Computed values

With r2SCAN+rVV10, we obtain for Ca$_{3}$Au$_{2}$Bi$_{2}$ (Cmmm, no. 65) a reflectance (450 nm) of 40 %, a reflectance (550 nm) of 52 %, a reflectance (633 nm) of 56 % and a reflectance (650 nm) of 56 %.